{"compound": "gaseous WO2I", "system": "name: iododioxotungsten", "method": "r2SCAN-D4//ωB97X-D3(BJ)", "remark": "not checked against measurements", "ionisation energy (vertical) [eV]": 9.52, "adiabatic ionisation energy [eV]": 9.02, "adiabatic electron affinity [eV]": 2.43}
{"compound": "gaseous CoCp(CO)", "system": "name: carbonyl(cyclopentadienyl)cobalt", "method": "PBE0-D3(BJ)//ωB97X-D3(BJ)", "ionisation energy (vertical) [eV]": 7.44}
{"compound": "gaseous SiCl(OSiH3)", "system": "name: chloro(siloxo)silicon", "method": "CCSD(T)//ωB97X-D3(BJ)", "remark": "not checked against measurements", "ionisation energy (vertical) [eV]": 9.91, "adiabatic ionisation energy [eV]": 9.11, "vertical electron affinity [eV]": 0.33, "adiabatic electron affinity [eV]": 0.66, "anion VDE [eV]": 0.99}
{"compound": "gaseous ReO3(NH2)", "system": "name: amidotrioxorhenium", "method": "ωB97M-V//ωB97X-D3(BJ)", "remark": "not checked against measurements", "ionisation energy (vertical) [eV]": 11.20, "adiabatic ionisation energy [eV]": 10.88, "adiabatic electron affinity [eV]": 1.53}
{"compound": "gaseous SiHFClI", "system": "name: chlorofluoroiodosilane", "method": "B2GP-PLYP-D3(BJ)//ωB97X-D3(BJ)", "ionisation energy (vertical) [eV]": 10.20, "adiabatic ionisation energy [eV]": 9.82}
{"compound": "gaseous Hf(SMe)4", "system": "name: tetrakis(methanethiolato)hafnium", "method": "ωB97M-V//ωB97X-D3(BJ)", "remark": "not checked against measurements", "ionisation energy (vertical) [eV]": 8.86, "adiabatic ionisation energy [eV]": 8.25, "vertical electron affinity [eV]": 0.43, "adiabatic electron affinity [eV]": 1.02, "anion VDE [eV]": 1.39}
{"compound": "gaseous tBuSH", "system": "name: tert-butanethiol", "method": "r2SCAN-D4//ωB97X-D3(BJ)", "remark": "this method's mean absolute error is over its lab check's limit", "ionisation energy (vertical) [eV]": 8.84}
{"compound": "gaseous Pd(hfac)2", "system": "name: bis(hexafluoroacetylacetonato)palladium", "method": "r2SCAN-D4//ωB97X-D3(BJ)", "remark": "not checked against measurements", "ionisation energy (vertical) [eV]": 8.99, "adiabatic ionisation energy [eV]": 9.04, "adiabatic electron affinity [eV]": 2.48, "anion VDE [eV]": 3.55}
{"compound": "gaseous TaClBr2", "system": "name: dibromochlorotantalum", "method": "r2SCAN-D4//ωB97X-D3(BJ)", "remark": "not checked against measurements; a ground state's spin is unsure", "ionisation energy (vertical) [eV]": 7.46, "adiabatic ionisation energy [eV]": 7.22, "vertical electron affinity [eV]": 1.36, "adiabatic electron affinity [eV]": 1.54}
{"compound": "gaseous ZnEtI", "system": "name: ethyliodozinc", "method": "r2SCAN-D4//ωB97X-D3(BJ)", "remark": "this method's mean absolute error is over its lab check's limit", "ionisation energy (vertical) [eV]": 9.12}
{"compound": "gaseous Ga(allyl)", "system": "name: (allyl)gallium", "method": "r2SCAN-D4//ωB97X-D3(BJ)", "remark": "not checked against measurements", "ionisation energy (vertical) [eV]": 7.82, "adiabatic ionisation energy [eV]": 7.29}
{"compound": "gaseous NiO(OH)", "system": "name: hydroxooxonickel", "method": "B2GP-PLYP-D3(BJ)//ωB97X-D3(BJ)", "remark": "not checked against measurements", "ionisation energy (vertical) [eV]": 10.27, "vertical electron affinity [eV]": 3.02, "adiabatic electron affinity [eV]": 3.07, "anion VDE [eV]": 3.19}
{"compound": "gaseous MoCl2(CO)2", "system": "name: dicarbonyldichloromolybdenum", "method": "B2GP-PLYP-D3(BJ)//ωB97X-D3(BJ)", "remark": "not checked against measurements", "ionisation energy (vertical) [eV]": 8.65, "adiabatic ionisation energy [eV]": 8.34, "vertical electron affinity [eV]": 2.57, "adiabatic electron affinity [eV]": 3.04, "anion VDE [eV]": 3.40}
{"compound": "gaseous OsO3", "system": "name: osmium trioxide", "method": "B2GP-PLYP-D3(BJ)//ωB97X-D3(BJ)", "ionisation energy (vertical) [eV]": 11.42}
{"compound": "gaseous Al(vinyl)Cl", "system": "name: chloro(vinyl)aluminium", "method": "PBE0-D3(BJ)//ωB97X-D3(BJ)", "remark": "not checked against measurements", "ionisation energy (vertical) [eV]": 7.91, "adiabatic ionisation energy [eV]": 7.05, "vertical electron affinity [eV]": 1.06, "adiabatic electron affinity [eV]": 1.56, "anion VDE [eV]": 1.95}
{"compound": "gaseous AsH2(OSiMe3)", "system": "name: (trimethylsiloxy)arsine", "method": "CCSD(T)//ωB97X-D3(BJ)", "remark": "not checked against measurements", "ionisation energy (vertical) [eV]": 9.82, "adiabatic ionisation energy [eV]": 8.84, "adiabatic electron affinity [eV]": 0.03, "anion VDE [eV]": 1.87}
{"compound": "gaseous ZnClBr", "system": "name: bromochlorozinc", "method": "CCSD(T)//ωB97X-D3(BJ)", "ionisation energy (vertical) [eV]": 11.10}
{"compound": "gaseous Hf(NMe2)2(OEt)", "system": "name: bis(dimethylamido)(ethoxo)hafnium", "method": "r2SCAN-D4//ωB97X-D3(BJ)", "remark": "not checked against measurements", "ionisation energy (vertical) [eV]": 5.75, "adiabatic ionisation energy [eV]": 5.43, "vertical electron affinity [eV]": 0.06, "adiabatic electron affinity [eV]": 0.09, "anion VDE [eV]": 0.25}
{"compound": "gaseous Si(NH2)2", "system": "name: diamidosilicon", "method": "B2GP-PLYP-D3(BJ)//ωB97X-D3(BJ)", "remark": "not checked against measurements", "ionisation energy (vertical) [eV]": 8.71, "adiabatic ionisation energy [eV]": 8.13}
{"compound": "gaseous RuF2(CO)2", "system": "name: dicarbonyldifluororuthenium", "method": "r2SCAN-D4//ωB97X-D3(BJ)", "remark": "not checked against measurements; a ground state's spin is unsure", "ionisation energy (vertical) [eV]": 9.88, "adiabatic ionisation energy [eV]": 9.36, "vertical electron affinity [eV]": 1.81, "adiabatic electron affinity [eV]": 3.29}
{"compound": "gaseous Li(Me-amd)", "system": "name: (N,N'-dimethylacetamidinato)lithium", "method": "B2GP-PLYP-D3(BJ)//ωB97X-D3(BJ)", "remark": "not checked against measurements", "ionisation energy (vertical) [eV]": 6.85, "adiabatic ionisation energy [eV]": 6.60}
{"compound": "gaseous Ta(NtBu)H3", "system": "name: (tert-butylimido)trihydridotantalum", "method": "PBE0-D3(BJ)//ωB97X-D3(BJ)", "remark": "not checked against measurements", "ionisation energy (vertical) [eV]": 9.37, "adiabatic ionization energy (rearranged cation) [eV]": 7.98, "vertical electron affinity [eV]": 0.48, "adiabatic electron affinity [eV]": 0.73, "anion VDE [eV]": 1.09}
{"compound": "gaseous NCO", "system": "name: the neutral radical of the isocyanato ligand", "method": "r2SCAN-D4//ωB97X-D3(BJ)", "remark": "not checked against measurements", "ionisation energy (vertical) [eV]": 11.99, "vertical electron affinity [eV]": 3.23, "anion VDE [eV]": 3.50}
{"compound": "gaseous Mo(iPr)Cl5", "system": "name: pentachloro(isopropyl)molybdenum", "method": "r2SCAN-D4//ωB97X-D3(BJ)", "remark": "not checked against measurements", "ionisation energy (vertical) [eV]": 8.98, "adiabatic ionization energy (rearranged cation) [eV]": 6.76, "vertical electron affinity [eV]": 3.42, "adiabatic electron affinity [eV]": 3.77, "anion VDE [eV]": 3.89}
{"compound": "gaseous RuCpH(CO)2", "system": "name: dicarbonyl(cyclopentadienyl)hydridoruthenium", "method": "PBE0-D3(BJ)//ωB97X-D3(BJ)", "remark": "not checked against measurements", "ionisation energy (vertical) [eV]": 8.35, "adiabatic ionisation energy [eV]": 7.79}
{"compound": "gaseous SiCl3(OCH2CF3)", "system": "name: trichloro(2,2,2-trifluoroethoxy)silane", "method": "B2GP-PLYP-D3(BJ)//ωB97X-D3(BJ)", "remark": "not checked against measurements", "ionisation energy (vertical) [eV]": 12.02, "adiabatic ionisation energy [eV]": 11.02, "adiabatic electron affinity [eV]": 0.65, "anion VDE [eV]": 2.87}
{"compound": "gaseous NiH(dmap)", "system": "name: (1-dimethylamino-2-propoxo)hydridonickel", "method": "ωB97M-V//ωB97X-D3(BJ)", "remark": "not checked against measurements; spin-contaminated", "ionisation energy (vertical) [eV]": 8.52}
{"compound": "gaseous Ta(SiMe3)F4", "system": "name: tetrafluoro(trimethylsilyl)tantalum", "method": "r2SCAN-D4//ωB97X-D3(BJ)", "remark": "not checked against measurements", "ionisation energy (vertical) [eV]": 9.20, "adiabatic ionization energy (rearranged cation) [eV]": 7.61, "vertical electron affinity [eV]": 0.49, "adiabatic electron affinity [eV]": 1.10, "anion VDE [eV]": 1.88}
{"compound": "gaseous Se(CF3)2", "system": "name: bis(trifluoromethyl)selenium", "method": "B2GP-PLYP-D3(BJ)//ωB97X-D3(BJ)", "ionisation energy (vertical) [eV]": 10.52}
{"compound": "gaseous MoF3Cl", "system": "name: chlorotrifluoromolybdenum", "method": "ωB97M-V//ωB97X-D3(BJ)", "remark": "not checked against measurements", "ionisation energy (vertical) [eV]": 9.80, "adiabatic ionisation energy [eV]": 9.41, "vertical electron affinity [eV]": 1.14, "adiabatic electron affinity [eV]": 2.52, "anion VDE [eV]": 4.01}
{"compound": "gaseous WHF5", "system": "name: pentafluorohydridotungsten", "method": "ωB97M-V//ωB97X-D3(BJ)", "remark": "not checked against measurements", "ionisation energy (vertical) [eV]": 13.02, "adiabatic ionization energy (rearranged cation) [eV]": 8.86, "vertical electron affinity [eV]": 2.26, "adiabatic electron affinity [eV]": 3.17, "anion VDE [eV]": 3.81}
{"compound": "gaseous GeH2(OMe)", "system": "name: dihydrido(methoxo)germanium", "method": "PBE0-D3(BJ)//ωB97X-D3(BJ)", "remark": "not checked against measurements", "ionisation energy (vertical) [eV]": 8.29, "adiabatic ionisation energy [eV]": 7.32, "vertical electron affinity [eV]": 0.96, "adiabatic electron affinity [eV]": 1.76, "anion VDE [eV]": 2.46}